With r2SCAN+rVV10, we obtain for EtSH adsorbed on fluorinated α-Al2O3(0001), with 5.1 terminal F and 5.1 bridging F per nm² (coverage 0.73 per nm², intact) a shortest S-Al bond length between adsorbate and surface of 2.43 angstrom and a largest S-C bond length change, adsorbed minus free molecule of 0.018 angstrom.